crystal	system	method	remark	result
dried amorphous SiO2, with strained, exposed Si and 1.4 free OH per nm²	surface Si atom (bonded to 4 O, and to N of the adsorbate; 1.4 Å below the adsorbate-free surface's top heavy atom) beside intact adsorbed Zr(NEtMe)4, coverage 0.69 per nm²	HSE06 ΔSCF on r²SCAN+rVV10 geometries	its lab check passed, but had no case like this; one small patch, and a learned potential made the glass; the surface is metastable, as it has a lower form; at best metastable, as a reacted form is lower	core-level Si 2p3/2 binding energy (from the vacuum level of the adsorbate-free surface, calibrated to one measured line) 108.82 eV; core-level Si 2p3/2 binding-energy shift (relative to the substrate's own line) -0.03 eV
hydroxylated monoclinic HfO2(-111), with 2.3 terminal OH and 2.3 bridging OH per nm²	band of the O-H stretch of OH bonded to two Hf (one mode per cell) at the reacting site after the step O-H* + RuCp2 → O-Ru(C5H5)* + CpH, 1.3 nm² cell	r²SCAN+rVV10	the product may have lower forms	mean length of the stretching bonds 0.964 Å; Cartesian force constant between the bond's two atoms (along the bond) 47.9 eV/Å²